Compound  Symmetry  System  Functional  Remark  Result
VPtSe3Te  -  I substituting for Se (site 3 of 3) in a sheet, 5.56% I  hybrid DFT (HSE06)  -  total magnetization of the cell 5.017 μ_B; largest atomic spin magnetic moment 1.409 μ_B
Cu2MgZn4(101) slab  I4/mmm, no. 139  thickness t = 7.7 Å  HSE12s  -  electron work function 4.30 eV
GaNiTa(10-10) slab  P-62m, no. 189  thickness t = 10.9 Å  DFT (r2SCAN)  -  DOS within ~0.2 eV of E_F 0.751 states/eV per atom
hexagonal Sb2Te  P-3m1, no. 164  -  r2SCAN+D3(BJ)-ATM  -  DOS within ~0.4 eV of E_F 0.152 states/eV per atom
Ca3MgTi4O12  Pm  -  rSCAN  doubtful: it includes the strain energy of another functional's geometry  formation energy per atom -3.41 eV/atom
RuSb2Sr(100) slab  P4/nmm, no. 129  thickness t = 10.9 Å  DFT (PBEsol)  -  surface energy γ 1.08 J/m^2
B11 CuTi  -  substitutional Mn impurity at the Ti site (Mn_Ti), on 1 of 16 sublattice sites  DFT (r2SCAN)  -  DOS within ~0.4 eV of E_F 0.581 states/eV per atom; DOS spin polarization near E_F 7.03 %; total magnetization of the cell 2.151 μ_B; largest atomic spin magnetic moment 3.725 μ_B
škáchaite (C2CaCoO6)  -  substitutional P impurity at the O site (P_O), on 1 of 24 sublattice sites  DFT (r2SCAN)  -  calculated width of the largest electronic gap close to E_F 1.021 eV; calculated gap between the highest occupied and lowest unoccupied levels 1.021 eV
In5PtZr  P4/mmm, no. 123  substitutional Ag impurity at the In site (Ag_In) (11-fold site), on 1 of 20 sublattice sites  DFT (r2SCAN)  -  DOS within ~0.4 eV of E_F 0.388 states/eV per atom
Al8C3N4  R-3m, no. 166  substitutional Cl impurity at the N site (Cl_N) (site 2 of 2), on 1 of 12 sublattice sites  PET-MAD-S 1.6 (machine-learned potential)  -  ΔE_sub 4.68 eV
Ge2Ni2TiZr(11-20) slab  R3m, no. 160  thickness t = 6.0 Å  N12  -  electron work function 3.66 eV
Al2Au3Mn  C2/m, no. 12  substitutional Mo impurity at the Mn site (Mo_Mn), on 1 of 6 sublattice sites  BLYP  not the ground state; doubtful  DOS within ~0.4 eV of E_F 0.389 states/eV per atom; DOS spin polarization near E_F -9.67 %; total magnetization of the cell 17.39 μ_B; largest atomic spin magnetic moment 3.856 μ_B